Calculated properties

* a-Al2O3 (7.2 OH/nm²), reaction [C2H3O2]* + AlMe3 → Me* + [C2H3O2]AlMe2* (AlMe3 = trimethylaluminium) at a full inhibitor layer of acetic acid (bound by AcOH + OH* → C2H3O2* + H2O; 5.4 per nm²), less one molecule per cell,, 1.11 nm² supercell, gas pressure 10 Pa: transition-state theory on r²SCAN+rVV10 (remark: not checked against measurements; a chelated product may be lower; one patch of a glass that a learned potential made; other bonds change too; the product can fall back, so it assumes a further step that takes 1 s; the reference layer relaxed to a lower form; the slab has a lower form; with estimated vibrations) lg(r_net / s⁻¹) per site, competing pathways excluded, T = 150 °C -14.2, lg(r_net / s⁻¹) per site, competing pathways excluded, T = 250 °C -12.4, lg(r_net / s⁻¹) per site, competing pathways excluded, T = 350 °C -12.8